self-consistent phonons (a learned potential corrected by r²SCAN, on DFT's structure as the potential relaxed it when warm) gives AlOs₅Si₄ in P4/mmm, #123 (temperature: 300) a lowest static frequency in the superlattice at 300 K by SCPH in a potential corrected to r2SCAN of 23 cm⁻¹, a static frequency of the softest mode that doubles the cell at 300 K by SCPH in a potential corrected to r2SCAN of 23 cm⁻¹, a static frequency of the lowest optical mode at Γ at 300 K by SCPH in a potential corrected to r2SCAN of 40 cm⁻¹, an anharmonicity σ, with zero-point motion, at 300 K by SCPH in a potential corrected to r2SCAN of 0.21, a volume at 300 K by SCPH in a potential corrected to r2SCAN of 12.89 Å³ per atom and a vibrational free energy at 300 K by SCPH in a potential corrected to r2SCAN of 4.5 meV per atom.
DFT-r2SCAN gives the (10-12) surface of Ti5P3 in P63/mcm a surface energy of 1.6 J/m².
r²SCAN+rVV10 gives TaZrSe₄ in P2/m, #10 a bulk modulus of 40 GPa.
DFT-r2SCAN gives hexagonal NiMnGe a gain of a non-collinear order over the lowest collinear one of 0.0 meV per magnetic atom, a gain of a non-collinear order with the crystal held of 0.0 meV per magnetic atom, a gain of a non-coplanar order over the lowest flat or collinear one of 0.0 meV per magnetic atom, a gain of the lowest order found, collinear or not, over the try's own of 0.0 meV per magnetic atom, a net moment per magnetic atom with spins free to turn of 0.00 μB and a magnetisation with spins free to turn of 0.00 T.
DFT-r2SCAN predicts that Ti₃CO₂ in Fddd, #70 has a formation energy of -2.2 eV per atom.
DFT-r2SCAN gives Co₁₅Mn₂Pr₂ in R3̄m, #166 a bulk modulus of 143 GPa.
DFT-r2SCAN gives Cr₂Ti₄Ge₅(010) surface in Ibam, #72 a work function of 4.4 eV.
r²SCAN+rVV10 gives BeIn2Te4 in I-4 a net magnetic moment of 0.0 μB per atom.
DFT-r2SCAN predicts that Ca₅Si₂N₆ in C2/c, #15 has a shear modulus of 52 GPa and a Young's modulus of 135 GPa.
DFT-HSE06 gives Sc₂TeO₆ in P321, #150 a calculated band gap of 5.0 eV.
DFT-r2SCAN predicts that Al₂Zn₃Te₆ in R3, #146 has a shear modulus of 21 GPa and a Young's modulus of 53 GPa.
DFT (HSE06) gives Mn₃Ni₂O₈ in C2/m, #12 (start: HSE06) a band gap of the HSE06 run from which G0W0 starts of 2.90 eV.
r²SCAN+rVV10 gives Ag₂CaTe₂ in P3̄m1, #164 (remark: the crystal is unstable) an energy given off on taking up O2 of 5.65 eV per molecule.
DFT-r2SCAN gives Ag₈Rh(110) surface in I4/mmm, #139 a surface energy of 1.0 J/m².
r²SCAN+U predicts that HoCrO4 in I41/amd has a bulk modulus of 146 GPa.
DFT-r2SCAN gives cubic BAs(331) surface (remark: may be polar) a surface energy of 1.9 J/m².